Computed values

At the r2SCAN+rVV10 level, K2NaInI6 (R3) shows a magnitude of CQ(In) of 6.32 MHz and a highest ν_NQR(In) of 1.05 MHz. According to r2SCAN+rVV10, In3SbSe2 (I4/mmm) has a lightness (L*) of 73, a CIELAB a* (+ red, − green) of -2, a CIE 1976 b* coordinate of -7 and a CIELAB chroma C* of 7. According to DFT-r2SCAN, Ni5Pt (P4/mmm) has a shear modulus of elasticity of 96.8 GPa, a Young's modulus of 254 GPa, a transverse contraction ratio of 0.31, a calculated density of 11.8 g/cm^3, a K of 221 GPa and a Ranganathan–Ostoja-Starzewski anisotropy index of 0.79. At the DFT-r2SCAN level, Au2Zn2Sn (P4/mbm) shows a width of the hyperbolic region of 0.00 eV and a mean interband ε″ (800–2500 nm) of 64. According to r2SCAN+rVV10, SnGe4Te4Se (R3m) has a Te 5s electron count per atom (filled states) of 1.8, a Te 5s-band center vs. VBM (occupied states) of -11.58 eV, a Te 5p electron count per atom (filled states) of 4.1, a Te 5p-band center vs. VBM (occupied states) of -3.22 eV, a Se 4p electron count per atom (filled states) of 4.4 and a Se 4p-band center vs. VBM (occupied states) of -3.47 eV. According to DFT-r2SCAN, V6FeRu (Cmmm) has a m(Fe) of 1.40 μ_B and a m(Ru) of 0.14 μ_B. According to r2SCAN+rVV10, GaBi (Cmcm) has a density of electronic states at εF of 0.45 per eV per atom. At the DFT-r2SCAN level, Mg6Si2N (Fm-3m) shows an incompressibility of 68 GPa. At the DFT-r2SCAN level, CaCe2RhPt2Pb3 (Amm2) shows a NN Rh–Pb separation of 2.83 angstrom, a NN Pt–Pb separation of 2.94 angstrom, a NN Ce–Pt separation of 3.04 angstrom and a NN Ca–Pt separation of 3.18 angstrom. At the DFT-r2SCAN level, ScMg2Zn9 (R-3m) shows a Zn–Zn nearest-neighbor distance of 2.54 angstrom, a NN Mg–Zn separation of 2.93 angstrom and a NN Sc–Zn separation of 2.96 angstrom. At the r2SCAN+rVV10 level, BaBiCuSe3 (P2_1/m) shows a magnitude of CQ(Bi) of 116 MHz, a highest ν_NQR(Bi) of 19.3 MHz, a Cu-site Vzz of 1.74 ×10²¹ V/m², a ηQ(Cu) of 0.10, a magnitude of CQ(Cu) of 9.27 MHz and a highest ν_NQR(Cu) of 4.64 MHz. At the DFT-r2SCAN level, La5Sc (Cmmm) shows a Bader partial charge averaged over La sites of 0.04 e and a Bader partial charge averaged over Sc sites of -0.21 e. According to DFT-HSE06, ZnMn2Se4 (Fd-3m) has a calculated single-spin-channel band gap of 1.67 eV. According to DFT-HSE06, C8H16N4S2 (C2/c) has a calculated energy gap of 2.65 eV. At the r2SCAN+rVV10 level, Ba2SrSb2 (P4/mbm) shows an optical reflectivity R at 450 nm of 39 %, an optical reflectivity R at 550 nm of 36 %, an optical reflectivity R at 633 nm of 34 % and an optical reflectivity R at 650 nm of 32 %. According to DFT-r2SCAN, ScTi3Pd12 (P4/mmm) has an optical reflectivity R at 450 nm of 59 %, an optical reflectivity R at 550 nm of 65 %, an optical reflectivity R at 633 nm of 67 % and an optical reflectivity R at 650 nm of 67 %.